Simulation summary

* gaseous SiMe2(CF3), name: dimethyl(trifluoromethyl)silicon: binary-encounter-Bethe (BEB) theory on Hartree-Fock orbitals with an ωB97M-V threshold (remark: not checked against measurements) ionization rate constant K$_{iz}$ for Maxwellian electrons at T$_{e}$ = 2 eV 3.1e-16 m³/s, ionization rate constant K$_{iz}$ for Maxwellian electrons at T$_{e}$ = 3 eV 2e-15 m³/s, ionization rate constant K$_{iz}$ for Maxwellian electrons at T$_{e}$ = 5 eV 1.3e-14 m³/s, ionization rate constant K$_{iz}$ for Maxwellian electrons at T$_{e}$ = 10 eV 7.2e-14 m³/s
* wurtzite AlN, N antisite on the Al site, net spin 0 μB at charge 0 and 1 μB at charge -1, in a metastable form at charge 0: HISS (remark: a lower electronic state was found; such values missed their lab check) E$_{em}$^vert (e⁻ capture, initial q = 0) 2.52 eV, vertical optical ionization energy, electron to the conduction band, initial charge state -1 5.17 eV, vertical emission energy for radiative hole capture at charge state -1 1.44 eV, vertical optical ionization energy, hole to the valence band, initial charge state 0 4.10 eV
* *CH$_{3}$CH(CH$_{3}$)OH → *CH$_{3}$CH(CH$_{3}$)O + *H over W(110): RPBE//rev-vdW-DF2 intrinsic activation energy of the surface step, from the adsorbed reactant 0.45 eV, transition-state energy relative to the gas-phase reactant 0.20 eV
* surface reaction IrI_ads → Ir_ads + I_ads on the Si termination of IrSi(011) (cell parameters b < a < c): harmonic transition-state theory on RPBE//rev-vdW-DF2 log10(k$_{f}$/s⁻¹) at 200 °C 7.8, log10(k$_{f}$/s⁻¹) at 300 °C 8.6, log10(k$_{f}$/s⁻¹) at 400 °C 9.1, log10 of the reverse reaction rate per site in s⁻¹ at unit coverages and 300 °C 12.2
* a-SiO$_{2}$ (4.1 OH/nm²), band of the bend of OH bonded to Si (the higher in wavenumber of 2 such; one mode per cell) at the reacting site before the step O-H* + O-SiH3* → (O)2SiH2* + H2 (earlier: SiH3(NiPr2) binds at O-H and loses NiPr2 as HNiPr2), 1.5 nm² cell: r2SCAN+rVV10 (remark: such values missed their lab check in r2SCAN+rVV10; one small patch, and a learned potential made the glass) harmonic vibrational wavenumber ν̃ 1107 cm-1
* wurtzite GaN with B on 8.33% of the cation sites, (0001) film at -3% biaxial strain, one quasi-random Ga44B4N48 cell, single domain: r2SCAN+rVV10 (remark: not checked against measurements) C$_{11}$ 443 GPa, C$_{12}$ 189 GPa, C$_{13}$ 116 GPa, C$_{33}$ 467 GPa, C$_{44}$ 98 GPa
* surface reaction RuCl2(CO)3_ads → RuCl2(CO)2_ads + CO_ads over Ru(0001): optB88-vdW//rev-vdW-DF2 (remark: this method puts whole depositions too far uphill) Δ$_{r}$E for separately adsorbed species -0.64 eV
* conversion of H$_{2}$O$_{2}$ and GeH(OH)$_{2}$(SiH$_{3}$) to H$_{2}$O and GeH(OH)$_{2}$(OSiH$_{3}$) in an aqueous medium, undissociated molecules at 1 mol/L in pure water, no explicit solvent: r2SCAN-D4/SMD//B3LYP-D4 (remark: checked against only a few measurements) Gibbs free energy change for the reaction at 25 °C -447.9 kJ/mol
* dissociative (e,2e) reaction of gas-phase SnCl$_{2}$(NH$_{2}$) leading to neutral SnCl(NH$_{2}$) and the Cl⁺ ion: PBE0-D3(BJ)//ωB97X-D3(BJ) (remark: not checked against measurements) thermodynamic threshold (T = 0 K) 15.00 eV
* the gas-phase dissociative ionization e⁻ + GaCl2(OCH2CF3) → GaCl2 + OCH2CF3⁺ (rearranged) + 2 e⁻: B2GP-PLYP-D3(BJ)//ωB97X-D3(BJ) (remark: not checked against measurements) thermodynamic threshold (T = 0 K) 11.66 eV
* gas-phase reaction WF2Cl4 → WF2Cl3 + Cl: a collision-limit estimate on CCSD(T)//PBE0-D3(BJ) (remark: not checked against measurements) upper bound on log10(k∞/s⁻¹) at 200 °C -7.0, upper bound on log10(k∞/s⁻¹) at 300 °C -2.7, upper bound on log10(k∞/s⁻¹) at 400 °C 0.4
* hydroxylated monoclinic HfO$_{2}$(-111), with 2.3 terminal OH and 2.3 bridging OH per nm², after replacing 3.1 OH per nm² by F, 1.31 nm² cell: RPBE//r2SCAN+rVV10 change in vacuum level on surface modification, aligned to the potential in the slab interior 0.55 eV
* the reaction Ru(Me-amd)2(CO)2(g) + 1/3 Si3H8(g) → RuSi(s) + 2 CH3NCCH2(g) + 2 HCN(g) + 2 CO(g) + 13/3 H2(g), Me-amd: N,N'-dimethylacetamidinate: rev-vdW-DF2 (remark: this method missed its lab check, putting depositions too far uphill) electronic energy of reaction 7.55 eV, ΔG$_{rxn}$ (200 °C, each gas at 1 bar) 0.42 eV, ΔG$_{rxn}$ (300 °C, each gas at 1 bar) -0.83 eV, ΔG$_{rxn}$ (400 °C, each gas at 1 bar) -2.08 eV
* gas-phase dissociative ionization e⁻ + Zn(allyl)Cl → Zn(allyl) + Cl⁺ + 2 e⁻: CCSD(T)//ωB97X-D3(BJ) (remark: not checked against measurements) thermodynamic threshold (T = 0 K) 17.52 eV
* the reaction RhF2* → RhF* + F* on Si-terminated MnP-type RhSi(011) (axes b < a < c): harmonic transition-state theory on r2SCAN+rVV10//rev-vdW-DF2 (remark: the same calculation in rev-vdW-DF2 missed its lab check on barriers; a bond is so stretched that an adsorbate may be little more than its pieces; the barrier may be too low, as DFT didn't follow the whole path; no saddle, as the path falls straight to the products; a reactant or product has no intact minimum) log10 of the reverse reaction rate per site in s⁻¹ at unit coverages and 300 °C 1.4
* beta-Ga2O3 (C2/m), Li on Ga's site next to N on O's site, charge 0, at a 6-fold site of Ga and a 3-fold site of O, C1 symmetry, atom: the defect's Li, with 5 O as neighbours: r2SCAN single-atom spring constant k$_{max}$ along the stiffest direction with all other atoms clamped 5.76 eV/Å², on-site force constant along the intermediate principal axis (all other atoms fixed) 4.34 eV/Å², minimum principal value of the onsite force-constant tensor Φ$_{ii}$ (all other atoms clamped) 3.04 eV/Å²
* the gas-phase reaction NiBr2 + NH3 → NiBr(NH2) + HBr: ωB97M-V//PBE0-D3(BJ) (remark: not checked against measurements; the saddle lies below the separated products; the barrier from the reactants' complex may be much higher) enthalpy of activation at 298 K (one step, relative to separated reactants) 89.6 kJ/mol, apparent Gibbs free energy barrier of the single step at 298 K and 1 bar, relative to infinitely separated reactants 124 kJ/mol, apparent Gibbs free energy barrier of the single step at 500 K and 1 bar, relative to infinitely separated reactants 149 kJ/mol, apparent Gibbs free energy barrier of the single step at 700 K and 1 bar, relative to infinitely separated reactants 173 kJ/mol
* bare amorphous InGaZnO4, surface Zn atom (bonded to 4 O; 1.8 Å below the adsorbate-free surface's top heavy atom) beside reacted GaEt3 (split into C4H10Ga (on O) and C2H5 (on Ga)), coverage 0.86 per nm²: r2SCAN on r2SCAN+rVV10 geometries (remark: one small patch, and a learned potential made the glass; other products may be lower) Bader atomic charge q(Zn) in the electronic ground state 1.31 e, net Bader charge of the core-ionized zinc atom, core-hole charge included 1.89 e
* gaseous Al(SiH3)Cl2: ωB97X-D3(BJ) total dipole moment 1.48 D
* OH-terminated amorphous Al$_{2}$O$_{3}$ (7.2 OH nm⁻²), surface O atom (bonded to H and Al, and to Al of the adsorbate; 0.2 Å below the adsorbate-free surface's top heavy atom) beside reacted AlMe3 (split into C2H6Al (on O) and CH3 (on Al)), coverage 0.90 per nm²: PBEsol ΔSCF on r2SCAN+rVV10 geometries (remark: its lab check passed, but had no case like this; one small patch, and a learned potential made the glass; the surface is metastable, as it has a lower form; other products may be lower) O 1s binding energy (referenced to the vacuum level of the adsorbate-free surface, calibrated to one measured line) 537.86 eV, O 1s binding energy shift relative to the substrate peak 1.82 eV
* cation-deficient wurtzite ZnO with 4.17% of cation sites vacant to compensate Si on 4.17% of cation sites, stress-free, one quasi-random Zn44Si2O48 cell: r2SCAN+rVV10 (remark: not checked against measurements) electromechanical coupling coefficient k_t² 8.4 %
* uncovered (111) face of copper, band of the bend of CH bonded to two C (mixed with the C-C stretch of CH bonded to two C; bend of CH bonded to two C and Cu; the 4th highest in wavenumber of 8 such; one mode per cell) at the reacting site after the step aniline → NHPh* + H* (aniline dissociates at a bond to H), 0.9 nm² cell: PBEsol (remark: not checked against measurements; the product may have lower forms) absolute IR intensity A per cell (E-field perpendicular to the surface) 0.1 km/mol
* orthorhombic Pca2_1 Hf$_{0.5}$Zr$_{0.5}$O$_{2}$ doped with Ge on 6.25% of the cation sites, with uncompensated vacancies on 3.12% of the O sites, stress-free, one quasi-random Hf15Zr15Ge2O62 cell: r2SCAN+rVV10 unit-cell volume per cation site 33.66 Å³, mean polar displacement of the anions from their fluorite sites 0.239 angstrom
* hexagonal Co (P6$_{3}$/mmc, no. 194), freestanding (10-10) thin film (t = 1.06 nm), 10 atomic layers, both faces Co-terminated and cut 0.71 Å above the next layer: r2SCAN on rescaled PBEsol geometries max. site magnetic moment 1.97 Bohr magnetons, algebraically smallest magnetic moment on any atom (largest moment defined as positive) 1.80 Bohr magnetons, summed site magnetic moments Σm_i per 10-atom cell 18.48 Bohr magnetons
* hexagonal SiC (P6$_{3}$mc, no. 186), C knock-on, 4H polytype, on one of the polytype's inequivalent sites, bonded to 4 Si, 192-atom cell at 0 K, kicked along [0.59 -1 0.41 -0.04], 34° from pointing at a bonded neighbour, on a line that passes 0.4 Å from the C atom 3.0 Å ahead: r2SCAN molecular dynamics (remark: not checked against measurements; from the kinematics of one head-on collision with a free atom) E$_{min}$ of H ions to transfer E$_{d}$ (any surviving defect) 99.4 eV, E$_{min}$ of He ions to transfer E$_{d}$ (any surviving defect) 37.9 eV, E$_{min}$ of B ions to transfer E$_{d}$ (any surviving defect) 28.5 eV, E$_{min}$ of F ions to transfer E$_{d}$ (any surviving defect) 29.9 eV, E$_{min}$ of Ar ions to transfer E$_{d}$ (any surviving defect) 39.9 eV, E$_{min}$ of As ions to transfer E$_{d}$ (any surviving defect) 59.6 eV
* second intermediate along the reaction coordinate for Sn–O cleavage by HF$_{2}$⁻ in water (SnO$_{2}$ modeled as a Sn(OH)$_{3}$-OSn(OH)$_{3}$ cluster), 1 further explicit water, etchant at 1 mol/L, a path on which the metal first binds the new group; at this point: with the bond whole and a new group other than water on the metal: B3LYP-D4/C-PCM distance between the central Sn and the leaving O 2.136 angstrom, new Sn–F bond length 2.022 angstrom, entering group–reaction centre–leaving group bond angle 178 deg
* monoclinic As$_{2}$Se$_{3}$ (C2/m, no. 12), Ti interstitial defect, in the growth that favours it most, with chemical potentials relative to the elements of -3.52 eV for Ti: r2SCAN+rVV10 with HSE06 band edges (remark: a lower state may be missing; the guest may have taken a host atom's site; not checked against measurements) defect formation energy at the valence band maximum (q = +4) 0.21 eV, defect formation energy at the valence band maximum (q = +3) 0.57 eV, defect formation energy at the valence band maximum (q = +2) 0.95 eV
* EtCpH adsorbed on Al-terminated RuAl(100), EtCpH: 1-ethylcyclopentadiene: detailed balance with unit sticking on optB88-vdW//rev-vdW-DF2 (remark: the same calculation in rev-vdW-DF2 missed its lab check on binding energies) log10 of the desorption rate constant in s⁻¹ at 200 °C 2.1, log10 of the desorption rate constant in s⁻¹ at 300 °C 4.9, log10 of the desorption rate constant in s⁻¹ at 400 °C 6.9
* isolated Cr⁰–I⁰ atom pair, lowest electronic state found, spin-unrestricted: scalar-relativistic r2SCAN ⟨S**2⟩ at r = 2.2 Å 8.79
* amorphous 2:2:1 indium-gallium-zinc oxide, In atom (bonded to 5 O; to 4 O without the defect; 3.89 Å from the defect) at interstitial H (charge -1; as H on metal; nearest metals Ga at 1.5 Å, Ga at 2.5 Å, In at 2.6 Å, In at 3.0 Å and In at 3.1 Å): r2SCAN (remark: such values missed their lab check, which had only other elements; a learned potential made the glass; usually not the lowest form at this charge; includes a lasting rearrangement of the glass) quadrupole coupling constant C_Q of ¹¹⁵In -227 MHz, asymmetry parameter η of the electric field gradient tensor 0.26
* *CH$_{2}$NH$_{2}$ → *CHNH$_{2}$ + *H over Mo(111): optB88-vdW//rev-vdW-DF2 (remark: not checked against measurements) Δ$_{r}$E for separately adsorbed species 0.03 eV
* gas-phase reaction Sn(OiPr)4 + H2O → Sn(OH)(OiPr)3 + iPrOH: ωB97M-V//PBE0-D3(BJ) (remark: not checked against measurements) molar enthalpy of reaction, Δ_rH_m, at 298 K 8.8 kJ/mol, reaction Gibbs free energy at 298 K and 1 bar -9 kJ/mol, reaction Gibbs free energy at 500 K and 1 bar -23 kJ/mol, reaction Gibbs free energy at 700 K and 1 bar -37 kJ/mol